{"compound": "a 5-atom Re cluster on monolayer 1T-HfS2", "system": "lowest form found, unreacted with the surface", "method": "r2SCAN+rVV10", "remark": "this method missed its lab check; a much lower form may have been missed; a larger cell may hold a lower, longer shape; rests on an intact structure that is metastable against reacting with the surface; the flat form isn't level", "binding energy per atom against isolated adatoms (positive if bound) [eV]": 0.89, "energy to detach one atom as an isolated adatom [eV]": 1.53, "energy per atom relative to the bulk metal [eV]": 3.22, "binding energy per atom against free atoms (positive if bound) [eV]": 4.74}
{"compound": "Co", "space_group": "Fm-3m, #225", "system": "{100}-microfaceted close-packed step (A step) on the (111) surface, non-reconstructed (335) vicinal slab, 1 ML step height, 7.8 Å terrace width", "method": "LDA on rescaled PBEsol geometries", "remark": "the same calculation in r2SCAN+rVV10 missed its lab check", "step formation energy per period [meV]": 565, "step formation energy per length [meV/Å]": 233.3}
{"compound": "gaseous P(OH)(OiPr)2", "system": "name: hydroxydiisopropoxyphosphine", "method": "ωB97M-V//ωB97X-D3(BJ)", "P 3p share of the extra electron's orbital in the fragmented anion [%]": 69, "O 2p share of the extra electron's orbital in the fragmented anion [%]": 24, "share of the extra electron's orbital in the fragmented anion that lies outside the free atoms' occupied shells [%]": 5, "root-mean-square radius of the extra electron's orbital in the fragmented anion [Å]": 1.8}
{"compound": "tetragonal (P42/nmc) HfO2 with Ca on 3.12% of the cation sites and Ta on 6.25% of the cation sites", "system": "stress-free, one quasi-random Hf29Ta2CaO64 cell", "method": "r2SCAN+rVV10", "remark": "the tetragonal cell is distorted, and is tetragonal only on average", "effective coordination number of O": 3.4, "mean bond length of O [Å]": 2.131}
{"compound": "bare wurtzite ZnO(10-10)", "system": "etch step F2(g) → 2 F (each on 2 Zn) (F2 breaking its F-F bond), 1.34 nm² cell", "method": "r2SCAN+rVV10", "remark": "not checked against measurements; no saddle was found", "activation barrier (from the start of the path) [eV]": 0.00}
{"compound": "Al1 N1", "system": "carbon incorporated on the nitrogen sublattice complexed with yttrium incorporated on the aluminum sublattice, charge 0, spin 1/2, about C3v symmetry, nucleus: N with 4 Al at 1.88 to 1.90 Å, 2.88 Å from the atom with the most spin, mean of 3 alike", "method": "PBEsol on HSE06 geometries", "isotropic ¹⁴N hyperfine coupling a [MHz]": 5.91, "axial ¹⁴N hyperfine coupling b (A∥ = a + 2b) [MHz]": 2.90, "quadrupole coupling eQVzz/h of ¹⁴N [MHz]": 0.11, "net spin on the atom (in its Voronoi cell) [electrons]": 0.055}
{"compound": "P on Si's site with added H near the interface of Si2N2O on Si(001)", "system": "3.5 Å into the Si from interface 1", "method": "TASK", "remark": "one site in one model; one charge is only metastable; includes a wider rearrangement of the stack; an unsure charge correction; the same calculation in HSE06 missed its lab check", "transition level above valence band of Si (+1/0) [eV]": 1.21}
{"compound": "quartz (SiO2)", "space_group": "P3221, #154", "system": "carbon incorporated on the silicon sublattice complexed with magnesium incorporated on the silicon sublattice, charge-state-specific ground-state geometry", "method": "r²SCAN", "remark": "not checked against measurements", "transition level above valence band (0/-1) [eV]": 1.46}
{"compound": "O/Ru(0001) at θ = 1/4 ML, hcp hollow sites, (2×2)", "system": "band of the Zn-C stretch of CH2 bonded to C and Zn (one mode per cell) at the reacting site after the step ZnEt2 → ZnEt* + Et*, in-plane cell area of 1.0 nm²", "method": "rev-vdW-DF2", "remark": "such values missed their lab check in r2SCAN+rVV10; the product may have lower forms", "harmonic wavenumber [cm-1]": 509}
{"compound": "gallium zinc oxide (amorphous, 1 Ga per 5 Zn)", "system": "Zn atom (with a share of the trapped electrons; neighbours O at 1.95, 1.99 and 1.99 Å; nearest metal Zn at 2.38 Å; 2.07 Å from the defect) at an O vacancy (charge 0; the missing O was bonded to 5 Zn; nearest metals Zn at 1.9 Å, Zn at 2.0 Å, Zn at 2.1 Å, Zn at 2.4 Å and Zn at 2.6 Å)", "method": "LAK ΔSCF on r2SCAN geometries", "remark": "not checked against measurements; a learned potential made the glass", "core-level Zn 2p binding-energy shift (relative to its element's mean in the defect-free film) [eV]": -0.13}
{"compound": "x = 1.5 composition of a-SiOₓ modeled by Si44O66", "system": "one HF molecule", "method": "transition-state theory on rev-vdW-DF2 on r2SCAN+rVV10 geometries", "remark": "not checked against measurements; the glass is a bond-switching model; uncertain by an order of magnitude or more; a real film may be far more permeable; in some cells a lower path may be missing", "log10 of the permeability in mol/(m s Pa) (dilute gas, 200 °C, median over 5 cells)": -18.0, "log10 of the permeability in mol/(m s Pa) (dilute gas, 400 °C, median over 5 cells)": -17.1, "log10 of the permeability in mol/(m s Pa) (dilute gas, 900 °C, median over 5 cells)": -16.2}
{"compound": "gas-phase dissociative ionization e⁻ + AsMe2(NHtBu) → AsMe(NHtBu)⁺ + CH3 + 2 e⁻", "method": "r2SCAN-D4//ωB97X-D3(BJ)", "remark": "not checked against measurements", "thermochemical threshold energy at 0 K [eV]": 8.69}
{"compound": "m-HfO2", "system": "scandium incorporated on the hafnium sublattice complexed with scandium incorporated on the hafnium sublattice, charge -1, spin 1/2, about C1 symmetry, nucleus: Sc with 7 O at 2.06 to 2.33 Å, part of the defect, 2.17 Å from the atom with the most spin", "method": "DD-PBE0 on HSE06 geometries", "remark": "this charge is never the stable one", "net spin on the atom (in its Voronoi cell) [electrons]": -0.009}
{"compound": "the reaction 5 MoOCl4(g) + 8 SiH4(g) → Mo5Si3(s) + 5 SiCl4(g) + 11 H2(g) + 5 H2O(g)", "method": "rev-vdW-DF2", "remark": "this method missed its lab check, putting depositions too far uphill", "electronic reaction energy [eV]": -15.45, "reaction free energy with each gas at 1 bar (200 °C) [eV]": -18.85, "reaction free energy with each gas at 1 bar (300 °C) [eV]": -19.64, "reaction free energy with each gas at 1 bar (400 °C) [eV]": -20.45}
{"compound": "a shorted capacitor of polar (Pca21) ZrO2 (001) between Co-ended CoSi2(001) electrodes", "system": "8 cation planes thick, fluorite-type CoSi2 strained to fit the film, abrupt single-domain model, polarization counted from cubic fluorite, polarized from bottom to top, with one O moved from the film's outermost layer into the electrode at the bottom interface, one per 53 Å², neutral cell, planes counted from the interface that the polarization points away from", "method": "r2SCAN+rVV10", "remark": "not checked against measurements", "density of states at the Fermi level in cation plane 7 [per eV per cation]": 0.0094, "density of states at the Fermi level in cation plane 8 [per eV per cation]": 0.13}
{"compound": "single V atom on unsupported 1H-phase WSe2 monolayer with one substitutional O at an upper-face Se site", "method": "r2SCAN+rVV10", "remark": "not checked against measurements; the path crosses beside the opening; from below, a trap on the path costs more to leave; assumes that the spin changes freely", "barrier to pass through the sheet from where it lands (from above) [eV]": 1.83, "barrier to pass through the sheet from where it lands (from below) [eV]": 1.43}
{"compound": "reaction Cu(acac)2(g) + SiH(CH3)3(g) → Cu(s) + Si(CH3)3(OC(CH3)(CHC(CH3)(O)))(g) + Hacac(g)", "system": "Hacac: acetylacetone (enol), acac: acetylacetonate", "method": "ωB97M(2) with measured sublimation enthalpies", "remark": "the same calculation in ωB97M-V missed its lab check", "reaction enthalpy at 298 K [eV]": -1.39}
{"compound": "gas-phase dissociation GaMe2(iPr-amd) → GaMe2 + iPr-amd", "system": "iPr-amd: N,N'-diisopropylacetamidinato", "method": "ωB97M-V//ωB97X-D3(BJ)", "remark": "not checked against measurements", "bond dissociation energy at 0 K [eV]": 4.28}
{"compound": "SiHF3* → SiHF2* + F* on Pt(111)", "method": "rev-vdW-DF2", "remark": "this method missed its lab check; it probably has a faster way to split; DFT didn't follow the whole path; the top lies below the separated reactants or products", "activation barrier from the adsorbed reactant [eV]": 1.08, "energy of the transition state relative to the gas-phase reactant [eV]": 0.87}
{"compound": "gas-phase dissociation LaCl3(OMe2) → LaCl2(OMe2) + Cl", "method": "CCSD(T)//ωB97X-D3(BJ)", "remark": "not checked against measurements", "bond dissociation energy at 0 K [eV]": 5.52}
{"compound": "isolated Bi(ads) at step B (triangular microfacet) of Pd(111)", "method": "GGA-PBEsol", "remark": "the same calculation in r2SCAN+rVV10 missed its lab check on metal adatoms; the program warned about an electronic state", "adsorption energy at the step's foot, from the free atom (negative if bound) [eV]": -5.423}
{"compound": "SiH2Cl2(ads) → SiH2Cl(ads) + Cl(ads) on CoSi2(110) with mixed Co/Si termination", "method": "optB88-vdW//rev-vdW-DF2", "remark": "not checked against measurements", "reaction energy (each species adsorbed separately) [eV]": -0.80}
{"compound": "Hf", "space_group": "P63/mmc, #194", "system": "vacancy-assisted nickel migration, substitutional on the Hf site, paired with V_Hf", "method": "r²SCAN", "magnetic moment of Ni (in the lowest state) [μB]": 0, "relaxation volume (in the lowest state) [Å³]": -17.2, "shortest Ni-Hf distance (in the lowest state) [Å]": 2.60}
{"compound": "reaction Ir(hfac)(CO)2(g) + 15/2 N2O(g) → Ir(s) + 5/2 CF2O(g) + 9/2 CO2(g) + 15/2 N2(g) + HF(g)", "system": "hfac: hexafluoroacetylacetonate", "method": "ωB97M-V with measured sublimation enthalpies", "remark": "this method missed its lab check", "reaction enthalpy at 298 K [eV]": -24.08}